Q: What does HSE06 hybrid DFT give for a V_O filled by two H in amorphous In-Ga-Zn-O, In:Ga:Zn = 1:2:1 (8 potential electron traps sampled, Fermi level at the conduction band bottom) (remark: a learned potential made the glass; not checked against measurements)?
A: The sites stable in the +2 charge state, as a share of all sites is 100 %.

Q: What does ωB97M-V//ωB97X-D3(BJ) give for gaseous Al(hfac) (name: (hexafluoroacetylacetonato)aluminium)?
A: The Al 3s AO contribution to the ionized MO (vertical ionization) is 70 %, the Al 3p AO contribution to the ionized MO (vertical ionization) is 16 %, the O 2p AO contribution to the ionized MO (vertical ionization) is 6 % and the r<sub>rms</sub> of the orbital vacated on vertical ionisation is 1.6 Å.

Task: estimate the LAK ΔSCF on r²SCAN geometries result for an O atom (neighbours Zn at 2.01 Å (which has 4 O), In at 2.17 Å (5 O), In at 2.19 Å (5 O), In at 2.42 Å (5 O); 2.49 Å from the defect) at an O vacancy holding two H (charge 0; as two H on metals; the missing O was bonded to 2 In and 2 Zn; nearest metals Zn at 2.0 Å, In at 2.1 Å, In at 2.2 Å, Zn at 2.5 Å and Zn at 3.4 Å) in amorphous In-Ga-Zn oxide (In:Ga:Zn = 2:1:1) (remark: not checked against measurements; a learned potential made the glass).
Answer: O 1s BE shift vs. mean O BE of the defect-free film -0.23 eV

Q: What does ωB97M-V//r²SCAN+rVV10 give for AlCl₃/AlN(0001) with NH₂ and NH₃ on the top-layer Al atoms in a 3:1 ratio (undissociated, 1.00 molecules/nm²) (remark: not checked against measurements; the slab has an unscreened polarization field)?
A: The adsorption energy referenced to half a gas-phase Al<sub>2</sub>Cl<sub>6</sub> molecule is -1.84 eV.